DFT results

When RuO2 (P42/mnm) is measured, the formation enthalpy is -305 kJ/mol. Calculations on rutile-type ruthenia with DFT-PBEsol yield a formation energy of -1.12 eV/atom. Measurements on CaSeO4 (phase not stated) find a formation enthalpy of -265.25 kcal/mol (298 K). With DFT (r2SCAN), we obtain for calcium selenate (CaSeO$_4$) in Cmcm a formation energy of -1.81 eV/atom. With optB88-vdW, we obtain for CCu$_3$Hg in Pm-3m (remark: doubtful: it includes the strain energy of another functional's geometry) a formation energy of 0.33 eV/atom. With DFT-PBEsol, we obtain for PbBi2TiO6 in R3 a formation energy of -1.77 eV/atom. With DFT (r2SCAN), we obtain for CdLa$_2$Si in Amm2 (remark: doubtful: it includes the strain energy of another functional's geometry) a formation energy of -0.54 eV/atom. With DFT (LDA), we obtain for Ge2BiSb3Te8 in R3m (remark: doubtful: it includes the strain energy of another functional's geometry) a formation energy of 0.01 eV/atom. With PET-OMat-S (machine-learned potential), we obtain for CrHfN$_2$ in P4/mmm a formation energy of -1.12 eV/atom. With DFT (r2SCAN), we obtain for Ag$_2$CuIn in P3m1 a formation energy of 0.13 eV/atom. With DFT-PBEsol, we obtain for P2MnFeO6 in R3m a formation energy of -1.45 eV/atom. With DFT-PBEsol, we obtain for hexagonal InNi$_2$ in P6$_3$/mmc a formation energy of -0.05 eV/atom. Calculations on K6NBr3 in Fm-3m with PET-MAD-S 1.6 (machine-learned potential) yield a formation energy of -1.03 eV/atom. Calculations on HfMo$_2$Si$_2$ in I4/mmm with DFT-PBE yield a formation energy of -0.30 eV/atom. With r2SCAN+D3(BJ), we obtain for MoS$_4$Sn in P-6m2 a formation energy of -0.55 eV/atom. With MACE-MPA-0 (machine-learned potential), we obtain for InGa3Al4N8 in Cm a formation energy of -0.89 eV/atom. Calculations on CoSi$_4$W in P4/mmm with SevenNet-0 (machine-learned potential) yield a formation energy of -0.35 eV/atom. With DFT-PBE, we obtain for CGePbSi in P3m1 (remark: doubtful: it includes the strain energy of another functional's geometry) a formation energy of 0.71 eV/atom.